DFT results

Calculations on Ge at the Mo(001)/TiN(001) coincidence interface (most stable site, one solute atom per 0.79 nm², matched at 8:9 surface cells, rotated by 45°, TiN strained by -0.7% and -0.7%) with DFT-r2SCAN (remark: an idealized interface, with no sites tried inside the TiN) yield a distance from the Ge solute to the nearest Ti atom of 2.63 angstrom, a distance from the Ge solute to the nearest Mo atom of 2.64 angstrom, a distance from the Ge solute to the nearest N atom of 3.48 angstrom, a Bader charge of the Ge solute of -0.93 e and a V$_{Voronoi}$ of the Ge solute of 15.1 Å^3.

Calculations on interstitial H in zinc-blende AlAs [F-43m] (charge -1) with DFT-PBEsol yield a hydrogen–arsenic separation for the 2nd through 5th closest neighboring arsenic atoms of 2.91 angstrom, a bond-stretching force constant between hydrogen and each of its 2nd to 5th closest arsenic atoms of 0.9 eV/Å², an interatomic distance r(H–As) to the 6th closest As atom of 3.08 angstrom and a H–As stretching force constant for the 6th nearest As atom of 0.4 eV/Å².

With HSE06 ΔSCF on r2SCAN+rVV10 geometries, we obtain for a C atom (in C4H9AlO; bonded to 2 H and Al) of the adsorbed product of the step O-AlMe(OiPr)* + H → O-Al(OiPr)(CH2)* + H2 (earlier: AlMe2(OiPr) monomer binds at O-H and loses Me as CH4) on (101) surface of α-cristobalite SiO$_{2}$ with a single-silanol density of 4.9 nm⁻² (coverage 0.61 per nm²) (remark: not checked against measurements; the product may have lower forms; about the mean of a spin-split line) a C 1s core-electron binding energy shift (ΔCEBE) relative to C attached to 3 H and Al in an isolated (CH3)2AlOCH(CH3)2 molecule of 0.49 eV.

Calculations on the gas-phase reaction InH2(NMe2) → InH3 + MeN=CH2 with PBE0-D3(BJ) yield an imaginary frequency of the transition state (absolute value) of 758 1/cm, a d(C-H) of the breaking bond in the transition state of 1.685 angstrom, a d(In-N) of the breaking bond in the transition state of 2.292 angstrom and a forming In-H bond length in the transition state of 1.904 angstrom.

Calculations on SiCl$_{2}$N(CH$_{3}$)$_{2}$* → N(CH$_{3}$)$_{2}$* + SiCl$_{2}$* on Co/Si-terminated CoSi(100) with harmonic transition-state theory on r2SCAN+rVV10//rev-vdW-DF2 (remark: the same calculation in rev-vdW-DF2 missed its lab check on barriers; the slab's lower magnetic state isn't used) yield a log10 k$_{fwd}$ (s⁻¹) at 200 °C of 4.1, a log10 k$_{fwd}$ (s⁻¹) at 300 °C of 5.8, a log10 k$_{fwd}$ (s⁻¹) at 400 °C of 7.0 and a log10 of the reverse rate constant in s⁻¹ at 300 °C, per site at unit coverages of 8.6.

With r2SCAN+rVV10, we obtain for GaEt3 adsorbed on bare cubic TaN(100), distorted (coverage 0.65 per nm², intact) (remark: the thin slab distorts; the surface is metastable, as it has a lower form) a deformation energy of the substrate of 0.15 eV, an E(adsorbate in adsorbed geometry) − E(relaxed free adsorbate) of 0.72 eV, an interaction energy between the deformed adsorbate and the deformed surface of -2.83 eV and a non-local van der Waals contribution to the adsorption energy of -0.77 eV.

With RPBE//rev-vdW-DF2, we obtain for SiCl$_{2}$N(CH$_{3}$)$_{2}$(ads) → SiClN(CH$_{3}$)$_{2}$(ads) + Cl(ads) on TiSi(210) (Si termination, b < c < a setting) (remark: not checked against measurements) a ΔE$_{r}$ (each adsorbed species calculated separately) of -0.32 eV.

With DFT-r2SCAN, we obtain for cobalt disilicide [Fm-3m] (fluorite-type structure) a Bader charge of Co (on the site beside 8 Si) of -1.22 e and a Bader charge of Si (on the site beside 4 Co and 6 Si) of 0.61 e.

With r2SCAN+rVV10//rev-vdW-DF2, we obtain for SiI$_{2}$OC(CH$_{3}$)(CHC(CH$_{3}$)(O))* → acac* + SiI$_{2}$* on the Ru/Si-terminated (110) surface of CsCl-type RuSi (acac: acetylacetonate) (remark: the same calculation in rev-vdW-DF2 missed its lab check) a forward barrier E$_{a}$,fwd, referenced to the adsorbed reactant of 1.25 eV.

With ωB97M-V//ωB97X-D3(BJ), we obtain for the gas-phase dissociation CrOCl2⁻ → CrOCl⁻ + Cl (remark: not checked against measurements) a dissociation energy at 0 K of 4.66 eV.

With DFT-r2SCAN, we obtain for layer-ordered wurtzite AlN with B on 8.33% of cation sites, filling one basal plane after the next adjacent one (stress-free, Al44B4N48 cell) a clamped static relative permittivity perpendicular to the c axis of 8.46 and a static dielectric constant parallel to c at constant strain, ε$_{∥}$^S of 9.42.

With HSE06 on r2SCAN geometries, we obtain for a Zn atom (bonded to 4 O at 1.91 to 2.02 Å) in amorphous oxide with a metal composition of In:Ga:Zn = 2:2:1 (defect-free, quenched sample 8) (remark: such values missed their lab check; a learned potential made the glass) a zinc-67 quadrupolar coupling C_Q of 18.2 MHz.

With transition-state theory on rev-vdW-DF2//r2SCAN+rVV10, we obtain for the reaction [C2H3O2]* + Hf(NMe2)4 → NMe2* + [C2H3O2]Hf(NMe2)3 (Hf(NMe2)4 = tetrakis(dimethylamido)hafnium) at a full inhibitor layer of acetic acid (bound by AcOH + NH2* → C2H3O2* + NH3; 4.3 per nm²) on amorphous Si$_{3}$N$_{4}$ surface with 4.3 NH$_{2}$ nm⁻² and 4.3 NH nm⁻² (1.16 nm² cell, gas at 10 Pa) (remark: not checked against measurements; an unconfirmed saddle; its edge-sharing tetrahedra may be unusually reactive; one patch of a glass that a learned potential made; the slab has a lower form; with estimated vibrations) a log10 of the net rate per site in s⁻¹ at 150 °C, ignoring competing reactions of -20.0, a log10 of the net rate per site in s⁻¹ at 250 °C, ignoring competing reactions of -17.4 and a log10 of the net rate per site in s⁻¹ at 350 °C, ignoring competing reactions of -15.6.

With DFT-r2SCAN, we obtain for an O atom (bonded to 3 Ga; 2.86 Å from the defect) at interstitial H (charge -1; as H on metal; nearest metals Zn at 1.7 Å, Ga at 1.7 Å, Zn at 2.7 Å, Ga at 3.2 Å and Ga at 3.2 Å) in amorphous InGaZnO4 (remark: such values missed their lab check; a learned potential made the glass; usually not the lowest form at this charge) a NQCC C_Q for ¹⁷O of 3.39 MHz and a quadrupolar asymmetry parameter η$_{Q}$ of 0.44.

With harmonic transition-state theory on RPBE//rev-vdW-DF2, we obtain for the reaction CoH(PF3)4* → Co(PF3)4* + H* on Al/Co-terminated CoAl(110) (remark: the reactant is unbound in this method, so this means little) a log10 k$_{fwd}$ (s⁻¹) at 200 °C of 5.6, a log10 k$_{fwd}$ (s⁻¹) at 300 °C of 7.0 and a log10 k$_{fwd}$ (s⁻¹) at 400 °C of 7.9.

With transition-state theory on HSE06-D3(BJ)//r2SCAN+rVV10, we obtain for the reaction H* + H* → H2(g) (recombinative desorption) at the two atoms of one dimer (Ge-H and Ge-H) on otherwise clean Ge(001)-2×1 with in-plane strain ε∥ = +1.5% (2.64 nm² cell) (remark: r2SCAN+rVV10 missed its lab check on barriers) a log k (base 10, s⁻¹), 300 °C of -3.1, a log k (base 10, s⁻¹), 400 °C of -0.5 and a log k (base 10, s⁻¹), 500 °C of 1.3.

With DFT-PBEsol, we obtain for cluster of 2 W atoms on Cu(100) (lowest form found, unreacted with the surface) (remark: the same calculation in r2SCAN+rVV10 missed its lab check) an island binding energy per atom with respect to well-separated adatoms (> 0 if bound) of 1.79 eV, a detachment energy of one atom to an isolated adatom of 3.58 eV, an energy per atom relative to the bulk metal of 3.20 eV and a per-atom atomisation energy of the adsorbed cluster into gas-phase atoms, leaving the clean slab of 5.94 eV.

Calculations on an O vacancy near the interface of orthorhombic Hf$_{0.5}$Zr$_{0.5}$O$_{2}$(100) on amorphous SiO$_{2}$ (4.6 Å into the amorphous SiO2 from interface 2, at a site bonded to 2 Si) with DFT-HSE06 (remark: one site in one model; not converged with the cell's size; this method missed its lab check; includes rebonding) yield a mass-weighted structural difference between the equilibrium geometries in charge states +2 and 0 of 17.2 amu^½ Å.

With PBE0-D3(BJ)//ωB97X-D3(BJ), we obtain for F⁻ production by DEA to gas-phase (CF$_{3}$CO)$_{2}$O with CF$_{3}$C(O)OC(O)CF$_{2}$ as the neutral fragment (parent molecule: trifluoroacetic anhydride) (remark: not checked against measurements) a 0 K thermochemical threshold energy of 1.44 eV.

Calculations on the gas-phase ion-pair formation e⁻ + CH2FCHF2 → CH2FCF2⁺ + H⁻ + e⁻ (parent molecule: 1,1,2-trifluoroethane) with r2SCAN-D4//ωB97X-D3(BJ) (remark: not checked against measurements) yield a 0 K thermochemical threshold energy of 11.70 eV.

With r2SCAN+rVV10//rev-vdW-DF2, we obtain for the reaction Ir(EtCp)(cod)* + O* → Ir(cod)* + cyclo[C(CH2CH3)(O)CHCHCHCH]* on Ir(111) (cod: 1,5-cyclooctadiene) (remark: the same calculation in rev-vdW-DF2 missed its lab check; DFT didn't follow the whole path) a ΔE‡ from the separately adsorbed reactants of 0.43 eV.

Calculations on the gas-phase reaction SiCl2I2 → SiCl2 + I2 with transition-state theory on CCSD(T)//PBE0-D3(BJ) with Lindemann falloff (remark: the same calculation in ωB97M-V missed its lab check on main-group rates) yield a log10 of the pressure-dependent rate constant in s⁻¹ at 300 °C and 100 Pa of N$_{2}$ of -15.5.

With rev-vdW-DF2, we obtain for SiPh(OMe)3 adsorbed on Mo(110), with half a layer of O in threefold hollows (2×1) (coverage 0.55 per nm², intact) a shortest O_ads–Mo_surf bond distance of 2.43 angstrom.

With LAK with a full core hole on r2SCAN geometries, we obtain for an O atom (neighbours Ga at 1.84 Å (which has 4 O), Zn at 2.11 Å (4 O), Zn at 2.17 Å (4 O), In at 2.19 Å (5 O)) in amorphous oxide with a metal composition of In:Ga:Zn = 1:3:6 (defect-free, quenched sample 1, 1 eV broadening, energy scale calibrated to ZnO's measured peak) (remark: such values missed their lab check; a learned potential made the glass) a X-ray absorption onset E$_{onset}$ at the O K edge (0.25 Mb criterion) of 531.93 eV, a centre of gravity of the oxygen K-edge X-ray absorption spectrum over 528–548 eV of 538.40 eV, a position of the 1st of 2 absorption peaks at the O K edge of 533.7 eV and an energy position of oxygen K-edge XANES peak 2 of 2 of 537.9 eV.

With CCSD(T)//ωB97X-D3(BJ), we obtain for gaseous HfCl2(NH2)2 (name: diamidodichlorohafnium) (remark: not checked against measurements) an IP_vert of 9.97 eV, an ionization energy (adiabatic) of 9.24 eV, an adiabatic electron affinity (AEA) of 0.27 eV and a vertical photodetachment energy of the anion of 1.71 eV.

Calculations on a substitutional P impurity at the In site (PIn) in AlIn$_{3}$As$_{4}$ [P-43m] (an ordered alloy) with DD-RSH-CAM yield an emission linewidth at room temperature for hole capture by the +1 charge state of 0.27 eV.

With r2SCAN+rVV10, we obtain for layered hexagonal (held flat) ZnO with uncompensated vacancies on 4.17% of the O sites (stress-free, Zn48O46 cell) a Q$_{Bader}$(Zn), mean of 1.25 e and a Q$_{Bader}$(O), mean of -1.31 e.

With PBE0-D3(BJ)//ωB97X-D3(BJ), we obtain for the post-reaction complex of the ligand exchange Si(OCH$_{3}$)$_{4}$ + Al(CH$_{3}$)$_{3}$ → Si(CH$_{3}$)(OCH$_{3}$)$_{3}$ + Al(CH$_{3}$O)(CH$_{3}$)$_{2}$ in the gas phase (singlet) (remark: not checked against measurements) an enthalpy change from the free reactants at 298 K of -118.1 kJ mol⁻¹.

With DFT (LDA), we obtain for wurtzite Al0.67Sc0.33N with Ga on 33.3% of the cation sites (stress-free, one quasi-random Sc16Al16Ga16N48 cell, lowest unconstrained path found for polarization reversal in 48 formula units) (remark: not checked against measurements) a ferroelectric switching energy barrier of 70.5 meV per formula unit.

Calculations on Pt on Si's site next to interstitial F in diamond cubic Si [Fd-3m] (charge 0, spin 1/2, about Cs symmetry) with DD-PBE0 on HSE06 geometries (remark: sensitive to the k-mesh) yield a spin population summed over all F atoms of 0.00 electrons, a spin population summed over all Pt atoms of 0.19 electrons and a spin population summed over all Si atoms of 0.81 electrons.

With CCSD(T)//PBE0-D3(BJ), we obtain for the gas-phase reaction SnMe3(OPh) → SnMe3 + OPh (remark: not checked against measurements) a BDE at 298 K of 294.0 kJ mol⁻¹.

Calculations on O on N's site next to Si on Al's site in wurtzite AlN [P63mc] (in its lowest form at each charge) with DFT-HSE06 (remark: not checked against measurements) yield a lowest eigenvalue of the elastic dipole tensor in charge state -1, with the Fermi level at the VBM (positive for lattice expansion) of 0.3 eV, an elastic dipole tensor, middle principal component, q = -1, E$_{F}$ at VBM, positive if the defect expands the lattice of 2.8 eV and a maximum eigenvalue of the elastic dipole tensor P$_{ij}$ for q = -1 and E$_{F}$ = E$_{VBM}$ (positive = expansive) of 10.3 eV.